Crystal & Space group & Functional & Remark & Result \\
\hline
Cs4AuSn3 & I-4 & DFT-r2SCAN & - & formation energy -0.39 eV per atom \\
Au$_{2}$CuGeP$_{2}$ & P$\bar{1}$ & r2SCAN+rVV10 & - & formation energy -0.09 eV per atom \\
GeTaO$_{4}$ & Cc & DFT-r2SCAN & - & mean atomic volume 11.7 A^3/atom \\
Fe$_{3}$MnBi$_{4}$O$_{12}$ & Cc & DFT-r2SCAN & - & energy by which the lowest altermagnetic ordering is favored over its best non-AM competitor 21.0 meV per magnetic atom; average altermagnetic spin splitting 0.035 eV; maximum altermagnetic spin splitting 0.16 eV \\
Ni$_{2}$BaSiO$_{6}$ & C2/m & r2SCAN+U & the magnetic order is undecided & net spin moment 0.11 μB/atom \\
ZnAgBaO$_{3}$ & Cmc2$_{1}$ & DFT-r2SCAN & - & mass per unit volume 6.62 g/cm³; energy relative to competing phases 38 meV atom⁻¹; cohesive energy per atom 4.07 eV per atom; Fermi-level density of states 0.13 per eV per atom \\
MnW$_{6}$Nb$_{2}$ & P$\bar{3}$m1 & DFT-r2SCAN & - & mass per unit volume 15.58 g/cm³; energy relative to competing phases 131 meV atom⁻¹; cohesive energy per atom 7.02 eV per atom; Fermi-level density of states 0.65 per eV per atom \\
HfSr$_{3}$O$_{5}$ & P$\bar{1}$ & DFT-r2SCAN & - & mass per unit volume 6.06 g/cm³; energy relative to competing phases 53 meV atom⁻¹; cohesive energy per atom 6.18 eV per atom \\